Formula, Symmetry, Case, measured, Functional, Remark, E_vac − E_VBM [eV]
tetragonal ZrTiO4 (zirconium titanate), "I-4m2, tetragonal", "(100) surface plane, d_slab = 5.9 Å", -, HSE06 hybrid DFT, -, 7.69
PtSeTe, P3m1, "(11-20) surface, 3.9 Å film", -, r2SCAN meta-GGA, -, 4.87
monoclinic BiSbTe3, "C2/m, monoclinic", "free-standing 2D crystal, 2 ML", -, vdW-DF-cx, -, 4.91
rhombohedral Ni2Sc2SnTe(11-20) surface, "R3m, rhombohedral", d_slab = 8.6 Å, -, DFT-LDA, -, 4.01
rhombohedral AlBP2(11-20) surface, "R3m, rhombohedral", d_slab = 8.8 Å, -, HSE06 hybrid DFT, -, 5.52
stishovite (silicon(IV) oxide), "P42/mnm, tetragonal", "(001) surface plane, d_slab = 5.4 Å", SiO2 (amorphous): ionisation energy = 9.4 eV, HSE06@PBE, -, 9.33
tetragonal Ga2S2Te(100) surface, "I41md, tetragonal", d_slab = 14.5 Å, -, r2SCAN+rVV10, -, 5.62
rhombohedral CHgOSn(11-20) surface, "R3m, rhombohedral", d_slab = 3.6 Å, -, r2SCAN meta-GGA, -, 5.40
rhombohedral BiSbSnTe4, "R3m, rhombohedral", "free-standing 2D crystal, 1-layer", -, MS2, doubtful, 5.02
trigonal GaInSe2, "P-3m1, trigonal", "free-standing 2D crystal, 2 ML", -, DFT-LDA, -, 5.70
trigonal AsGa3PSb(11-20) surface, "P3m1, trigonal", d_slab = 6.1 Å, -, DFT (PBEsol), -, 5.00
rhombohedral BeS2Zn(11-20) surface, "R3m, rhombohedral", d_slab = 9.0 Å, -, DFT (PBEsol), -, 6.19